Simulation summary

Task: estimate the r2SCAN+D3(BJ) result for GaAl3P2Sb2 [P-4m2] (+2% biaxial strain in the (001) plane).
Answer: mean electron mass 0.32 electron masses

Q: What does DFT-PBE give for alpha-GaPO4 (under biaxial strain of +1.5% in the (0001) plane) (remark: doubtful: the differences between the cells may be largely numerical noise or rounding)?
A: The mean electron mass is 0.52 electron masses.

Task: estimate the DFT (LDA) result for W3MoS6Se2 [Imm2] (-1% biaxial strain in the (010) plane) (remark: doubtful).
Answer: mean electron mass 0.50 electron masses

Task: estimate the DFT-PBEsol result for In2GaAlS6 [P-6m2].
Answer: mean electron mass 0.09 electron masses

Q: What does DFT (LDA) give for GaB5N6 [P-62m] (under biaxial strain of -0.8% in the (11-20) plane)?
A: The mean electron mass is 0.94 electron masses.

Q: What does DFT-PBEsol give for SnSi3O8 [C2/m]?
A: The mean electron mass is 0.36 electron masses.

Task: estimate the DFT-PBEsol result for Y4In4AlGaN10 [Pm].
Answer: mean electron mass 0.19 electron masses

Task: estimate the r2SCAN+rVV10 result for KLaZr2O6 [I-42m] (under biaxial strain of -1.2% in the (001) plane).
Answer: mean electron mass 1.38 electron masses

Q: What does DFT-PBE give for SnSi2C3 [P3m1]?
A: The mean electron mass is 0.31 electron masses.

Task: estimate the PBE+D3(BJ) result for Mo3WS8 [Pmm2] (remark: doubtful).
Answer: mean electron mass 0.67 electron masses

Q: What does DFT-PBEsol give for YSc2In3N6 [I4mm]?
A: The mean electron mass is 0.29 electron masses.

Task: estimate the AM05 result for InBN2 [P3m1] (on the lattice of GaBN2).
Answer: mean electron mass 0.37 electron masses

Task: estimate the LDA+U result for Sr3HfTiO7 [I4mm].
Answer: mean electron mass 0.71 electron masses

Q: What does DFT-PBEsol give for ScTaO4 [Pc] (at a pressure of 3 GPa)?
A: The mean electron mass is 1.24 electron masses.

Q: What does DFT-PBEsol give for anhydrite (CaSO4) [Cmcm] (-1.6% uniaxial strain along [100])?
A: The mean electron mass is 0.52 electron masses.

Q: What does DFT-PBEsol give for YNbO4 [P-4m2] (at a pressure of 12 GPa) (remark: doubtful)?
A: The mean electron mass is 0.57 electron masses.

Task: estimate the PBE+D3(BJ) result for AgBiCl4 [C2/m].
Answer: mean electron mass 0.78 electron masses

Task: estimate the PBE+D3(BJ) result for WMo3S3Se5 [P3m1] (remark: doubtful: the gap is so narrow that the bands may be inverted).
Answer: mean electron mass 0.71 electron masses

Q: What does PBEsol+U give for Mg2SSe [R3m]?
A: The mean electron mass is 0.22 electron masses.

Q: What does SCAN give for HfTi3O8 [Pm] (under biaxial strain of +1% in the (001) plane)?
A: The mean electron mass is 1.46 electron masses.

Q: What does DFT-PBEsol give for YAlO3 [R32] (-2% uniaxial strain along [0001])?
A: The mean electron mass is 0.48 electron masses.

Q: What does DFT-PBE give for Sc2GaN3 [C2/m]?
A: The mean electron mass is 0.37 electron masses.

Task: estimate the DFT-PBEsol result for AuScF4 [R-3m].
Answer: mean electron mass 0.65 electron masses

Task: estimate the DFT (LDA) result for Pb3SnTi2O9 [Pmm2].
Answer: mean electron mass 0.65 electron masses

Q: What does DFT-r2SCAN give for ZnSnO2 [P4mm]?
A: The mean electron mass is 0.53 electron masses.

Q: What does DFT-PBEsol give for Pb2HfZrO6 [P4mm]?
A: The mean electron mass is 0.32 electron masses.

Q: What does DFT (LDA) give for Al2TeSe [R3m] (remark: doubtful)?
A: The mean electron mass is 0.38 electron masses.

Task: estimate the DFT-PBEsol result for MgSiO3 [Cm] (at a pressure of 5 GPa).
Answer: mean electron mass 0.38 electron masses

Q: What does DFT-PBE give for HfZrNi2Sn2 [R3m] (+2% uniaxial deformation along [0001])?
A: The mean electron mass is 0.51 electron masses.

Q: What does DFT (LDA) give for GeTiO3 [Amm2] (remark: doubtful)?
A: The mean electron mass is 1.31 electron masses.

Q: What does DFT-PBEsol give for rhombohedral Al4C3?
A: The mean electron mass is 0.34 electron masses.

Q: What does DFT-PBE give for θ-Al2O3?
A: The mean electron mass is 0.37 electron masses.